Computed values

optB88-vdW//r2SCAN+rVV10 gives the reaction Ru(tmm)(CO)3 → Ru(tmm)(CO)2* + CO (Ru(tmm)(CO)3 = tricarbonyl(trimethylenemethane)ruthenium) at a full inhibitor layer of CF3COOH (bound by CF3COOH + OH* → C2O2F3* + H2O; 3.4 per nm²) on a-SiO₂ with an OH site density of 4.1 sites/nm² (lateral cell area: 1.45 nm²) (remark: not checked against measurements; one patch of a glass that a learned potential made; the separated products may be too high; the slab has a lower form) a ΔE, separated reactants → separated products of 1.47 eV.

transition-state theory on r2SCAN+rVV10 gives bis(ethylcyclopentadienyl)ruthenium adsorbed on a full inhibitor layer of dichlorodimethylsilane (bound by SiMe2Cl2 + H* → SiC2H6Cl* + HCl; 2.6 per nm²) on amorphous Si₃N₄ film surface with NH₂ and NH site densities of 4.3 and 4.3 nm⁻², respectively (1.16 nm² slab cell, gas phase at 10 Pa) (remark: not checked against measurements; one patch of a glass that a learned potential made; the slab has a lower form; with estimated vibrations) a lg θ_eq for molecular adsorption at 250 °C, with no reactions considered of -7.3.

B2GP-PLYP-D3(BJ)//ωB97X-D3(BJ) predicts that gaseous CrO3 (name: chromium trioxide) (remark: not checked against measurements; the double hybrid and the other functionals disagree; an electronic state is unsure) has an IE_v of 15.43 eV.

r2SCAN+rVV10 predicts that the reaction RuO4 → RuO3* + O* at a full inhibitor layer of ethanol (bound by EtOH → C2H5O* + ½ H2; 4.7 per nm²), less one molecule per cell, on clean Cu(111) (lateral cell area: 1.48 nm²) (remark: not checked against measurements; the inhibitors move aside, over an unknown barrier) has a reaction energy to the adsorbed products, relative to the separated reactants of -3.62 eV.

r2SCAN gives a Ga atom (bonded to 5 O; 3.78 Å from the defect) at an O vacancy holding two H (charge 0; as two H on metals; the missing O was bonded to 2 Ga and 1 Zn; nearest metals Ga at 1.9 Å, Zn at 2.1 Å, Ga at 2.5 Å, Ga at 3.1 Å and Zn at 3.4 Å) in amorphous InGaZnO4 (remark: such values missed their lab check; a learned potential made the glass) a ⁷¹Ga quadrupolar coupling constant C_Q of 8.5 MHz and an asymmetry η_Q of the quadrupole coupling tensor of 0.08.

DD-RSH-CAM + a hydrogenic model with r2SCAN's band mass gives Si on O's site in wurtzite ZnO in P63mc (remark: the host's gap may be too wide) a double donor level (2+/1+) above E_v of 3.81 eV, a double donor level (2+/1+) below E_c of 0.13 eV, a donor level (1+/0) above E_v of 3.91 eV and a donor level (1+/0) below E_c of 0.03 eV.

harmonic transition-state theory on r2SCAN+rVV10//rev-vdW-DF2 predicts that the reaction SiBr2N(CH3)2* → SiBrN(CH3)2* + Br* on Si-terminated hexagonal MoSi2(10-11) (remark: the same calculation in rev-vdW-DF2 missed its lab check on barriers; the surface itself rearranges) has a log₁₀(k_−1/s⁻¹), reverse step, per site with θ = 1 for each reacting adsorbate, T = 300 °C of 3.5.

PBE0-D3(BJ)//ωB97X-D3(BJ) predicts that an intermediate of the gas-phase ligand exchange MoBr4 + AlCl3 → MoBr3Cl + AlBrCl2 (triplet, with both the old and the new bonds) (remark: not checked against measurements) has a 298 K enthalpy referenced to the isolated reactants of -79.2 kJ mol⁻¹.

HSE06 gives the zinc interstitial (Znᵢ) in zinc-blende Si₀.₅Ge₀.₅ in No. 216 (ordered alloy, lowest-energy configuration for each charge state) (remark: not checked against measurements) an isotropic elastic dipole in charge state +1 with the Fermi level at the VBM (positive for lattice expansion) of 7.4 eV.

ωB97M-V/SMD//B3LYP-D4 gives the aqueous cleavage of the B-O bond of B(OH)2-OSi(OH)3 (a cluster model of borosilicate glass) by H2F3⁻ (3 further explicit waters, etchant at 1 mol/L, associative path) (remark: this method missed its lab check) a contribution of the gas-phase electronic energy to Δ‡G at T = 25 °C of -77.1 kJ mol⁻¹, a solvation contribution to the Gibbs free energy of activation (implicit solvent, 25 °C) of 38.9 kJ mol⁻¹, a contribution of the zero-point energy change to the free energy of activation at 25 °C of 11.0 kJ mol⁻¹, a thermal enthalpy contribution to ΔG‡ at 25 °C of -3.9 kJ mol⁻¹ and an entropy correction (-TΔS) to the Gibbs activation energy at 25 °C of 65.9 kJ mol⁻¹.

PBEsol on r2SCAN+rVV10 geometries predicts that a freestanding corundum-type Al₂O₃ (α phase, R3̄c) nanosheet with (011̄2) faces and a thickness of 8 cation layers (indexing cell 4.8 Å × 4.8 Å × 13.0 Å, HF uptake of 1 per 24 Å² per side) (remark: not checked against measurements) has a surface energy (mean of both faces, relative to the crystal and free HF at 0 K) of 0.46 J/m², a total energy referenced to the bulk alpha phase (corundum structure, R3̄c) and isolated HF molecules (T = 0 K) of 86.6 meV per cation and an average adsorption energy E_ads per HF molecule, referenced to the clean slab (negative if favourable) of -2.090 eV.

RPBE//rev-vdW-DF2 gives the decomposition of surface-bound AlCl₂ to surface-bound AlCl and chlorine adatom on Mo(110) an activation energy from the adsorbed reactant of 0.05 eV.

a mean-field microkinetic model on r2SCAN+rVV10//rev-vdW-DF2 (worse than guessing on published processes) gives thermal ALD of NiAl on Al/Ni-terminated NiAl(110) from Ni(EtCp)2, then Al(CH3)3, then H2 (doses: 10 Pa for 2 s then 100 Pa for 10 s then 100 Pa for 10 s, with 5 s purges) (remark: this model missed its lab check; growth from the precursor alone may be false; the model has no sink for the precursor's carbon, so any that stays limits growth; the cycles deposit an excess of the co-reactant's metal, with solid C favoured) a net Al deposition per ALD cycle at 400 °C of 4.8 atoms/nm² and a net Ni deposition per ALD cycle at 400 °C of 0.00 atoms/nm².

optB88-vdW//rev-vdW-DF2 predicts that the decomposition of surface-bound IrH(PF₃) to surface-bound Ir(PF₃) and hydrogen adatom on Ir(111) (remark: the same calculation in rev-vdW-DF2 missed its lab check) has an activation energy from the adsorbed reactant of 0.33 eV.

HSE06-D3(BJ)//r2SCAN+rVV10 gives the reaction O-H* + O-MoO2Cl* → (O)2MoO2* + HCl (later ligand exchange; following O-H* + MoO2Cl2 → O-MoO2Cl* + HCl; the grafted Mo is bonded to two O and one OH of the surface) on hydroxylated (001) surface of monoclinic HfO₂, bearing 7.6 bridging OH groups per square nanometre (1.06 nm² slab cell) (remark: not checked against measurements) a reaction energy to the separated products of 1.73 eV and a reaction energy to the separated products at the best site found of 1.28 eV.

PW6B95-D3(BJ)//ωB97X-D3(BJ) predicts that the gas-phase ligand exchange Ta((CH3)3CN)(N(CH3)2)3 + Si2H6 → TaH((CH3)3CN)(N(CH3)2)2 + CH3N(CH3)SiH2SiH3 (remark: not checked against measurements) has a 298 K reaction enthalpy of 53.7 kJ mol⁻¹.

optB88-vdW//r2SCAN+rVV10 gives the reaction [C2H2N3]H* + HfCp(NMe2)3 → [C2H2N3]Hf(C5H5)(NMe2)2* + HNMe2 (HfCp(NMe2)3 = (cyclopentadienyl)tris(dimethylamido)hafnium) at a full inhibitor layer of 1,2,4-triazole (bound by triazole → C2H3N3*; 3.8 per nm²), less one molecule per cell, on clean Ru(0001) (lateral cell area: 1.57 nm²) (remark: not checked against measurements; an unconfirmed saddle) a saddle-point energy relative to the isolated reactants of -0.59 eV and an activation energy from the adsorbed state of 0.71 eV.

CCSD(T)//PBE0-D3(BJ) predicts that the gas-phase reaction InMe2(NHEt) → InHMe2 + HN=CHMe (remark: not checked against measurements) has a ΔH_298K for the reaction of 109.2 kJ mol⁻¹.

PBEsol on HSE06 geometries gives a missing carbon atom (V_C) in 3C-silicon carbide in No. 216 (3C polytype, charge +1, spin 1/2, about Cs symmetry, nucleus: Si with 4 C at 1.88 to 1.89 Å, 5.44 Å from the atom with the most spin, mean of 4 alike) (remark: not a gapped ground state in this method) a Voronoi atomic spin population ρ of 0.008 electrons.

r2SCAN+rVV10 gives the reaction Si-CH3 + CH3OH → Si-OCH3 + CH4 of one molecule with one Si-CH3 bond in hydrogenated a-SiCN containing 39 atom % H (Si₃₆N₂₂C₂₈H₅₄ supercell) (one bond picked for low TS energy, initial length 1.86 Å, attacked Si coordination: 2 N + 2 C, leaving C coordination: 3 H + 1 Si (110°, 111°, 112° to the bond), values for the product) (remark: the glass is a bond-switching model) a Si–O distance (attacked atom to the molecule's O) of 1.64 angstrom.

r2SCAN+rVV10//rev-vdW-DF2 predicts that the reaction of AlI* with H* forming Al* and HI* on Al/Sc-terminated Al₃Sc(111) (remark: this method puts whole depositions too far uphill) has a reaction energy with each species adsorbed separately of 1.80 eV.

r2SCAN+rVV10 predicts that the reaction BH* → B* + H* (decomposition of an adsorbed fragment; the group's H moves to a surface Ge atom that is bonded to its site) bridging neighbouring atoms of two dimers in one row (Ge and Ge) on otherwise unpassivated Ge(001)-(2×1) (2.56 nm² slab cell) (remark: other bonds change too; the surface rearranged as it relaxed) has an E_ZPE(TS) − E_ZPE(initial state) of -0.11 eV and a zero-point correction to ΔE_rxn of -0.05 eV.

rev-vdW-DF2 predicts that adsorbed Rh(CH₂CHCH₂)₃ on Rh(111) with preadsorbed CO at 5.7 per nm² (simulation cell of 1.57 nm² in the surface plane) has a net charge of the adsorbed species by Bader analysis of 0.65 e, a ΔΦ (after minus before adsorption) of -2.10 eV and an upper end of the adsorbate's harmonic vibrational spectrum of 3134 1/cm.

HSE06-D3(BJ) on r2SCAN+rVV10 geometries predicts that the AbA CbC configuration of the heterobilayer formed by H-MoSTe (bottom-up atomic sequence S/Mo/Te) over WSe₂ (atomic planes listed from the bottom, A/B/C for anions, layers strained to share one in-plane unit cell) (remark: not checked against measurements) has a potential step (top vacuum minus bottom vacuum) of 1487.6 mV.

rev-vdW-DF2 predicts that the reaction Al(CH3)3F* → Al(CH3)3* + F* on Al/Ir-terminated IrAl(110) (remark: this method puts whole depositions too far uphill; a bond is so stretched that an adsorbate may be little more than its pieces) has a reaction energy with each species adsorbed separately of 0.79 eV.

a mean-field microkinetic model on rev-vdW-DF2 (worse than guessing on published processes) predicts that CoSi₂ thermal ALD (substrate: Si-terminated CoSi₂(111), first pulse: Co(tmeda)Cl₂, second pulse: Si₃H₈) (doses: 10 Pa for 2 s then 100 Pa for 10 s, with 5 s purges, tmeda: tetramethylethylenediamine) (remark: this model missed its lab check; growth from the precursor alone may be false; the precursor already loosens a ligand as it lands; the model has no sink for the precursor's carbon, so any that stays limits growth; no sign that the precursor is stable; some by-products' volatility is assumed; saturation is unsure, as dense layers rebuild the surface; the precursor may go on decomposing, so the real window may end far lower; a dose's limit may be the assumed depth at some temperatures) has an upper edge of the ALD window within the scanned range of 50 to 400 °C of 400 °C.

r2SCAN+rVV10 predicts that CoCp2 adsorbed on Si(111), with one H on each top Si atom (molecular adsorption, coverage 0.87 nm⁻²) (remark: the gap nearly closes, so it's sensitive to the cell and method) has a shortest adsorbate-surface Co(ads)···H(surf) contact (non-bonded) of 3.22 angstrom and a largest adsorption-induced change in Co-C bond length of -0.018 angstrom.

r2SCAN + Boltzmann transport with a constant relaxation time predicts that hafnium rhodium germanide (HfRhGe) in No. 189 (cell and coordinates from the r²SCAN meta-GGA) (remark: this method missed its lab check on Hall coefficients for a constant mean free path) has an ordinary R_H (B ∥ a, B → 0, 295 K) of 1.78 ×10⁻¹⁰ m³/C, an ordinary weak-field Hall coefficient at 295 K with the field along the c axis (negative for electron-like carriers) of 6.30 ×10⁻¹⁰ m³/C and an ordinary Hall effect (OHE) coefficient averaged over orientations at 295 K (weak field, negative for electrons) of 3.29 ×10⁻¹⁰ m³/C.

r2SCAN gives a Zn atom (bonded to 4 O at 1.89 to 1.98 Å) in amorphous In-Zn oxide (In:Zn = 1:5) (defect-free, quenched sample 1) (remark: such values missed their lab check; a learned potential made the glass) a C_Q(⁶⁷Zn) of -13.1 MHz and an asymmetry η_Q of the quadrupole coupling tensor of 0.88.

rev-vdW-DF2 with HSE06 band edges gives substitutional carbon on the lithium site (C_Li) in ferroelectric lithium tantalate (chemical potentials referenced to the elemental phases) (remark: not checked against measurements) a midgap formation energy of 3.76 eV and a thermodynamically stable charge state at E_F = E_VBM + E_g/2 of 3 e.

ωB97M(2)//PBE0-D3(BJ) predicts that the gas-phase reaction PH2(tBu) + H2O → PH2(OH) + isobutane (remark: not checked against measurements) has a ΔH_298K for the reaction of -4.7 kJ mol⁻¹.

PBEsol on HSE06 geometries predicts that the complex formed by interstitial oxygen and substitutional silicon on the indium site (Oᵢ–Si_In) in bixbyite indium oxide (net charge +2, electron spin 1/2, host In site with 6 bonds to O averaging 2.19 Å, symmetry close to C1) has a total net spin on indium atoms of 0.00 electrons, a total net spin on oxygen atoms of 1.00 electrons and a total net spin on silicon atoms of -0.01 electrons.